Calculated properties

Formula & Case & Functional & Remark & O 1s BE shift vs. mean O BE of the defect-free film [eV] \\
\hline
a-InGaZnO (In:Ga:Zn = 2:1:1) & O atom (neighbours Ga at 1.88 Å (which has 4 O), Ga at 2.02 Å (5 O), In at 2.15 Å (6 O), In at 2.40 Å (6 O); 2.6 Å from the defect) at an O vacancy (charge +2; the missing O was bonded to 2 Ga and 1 Zn; nearest metals Zn at 2.0 Å, Ga at 2.2 Å, Ga at 2.3 Å, Ga at 2.5 Å and Ga at 3.3 Å) & r²SCAN ΔSCF & not checked against measurements; a learned potential made the glass; without the cell's charged background, about 0.2 eV higher per unit of positive charge & 0.64 \\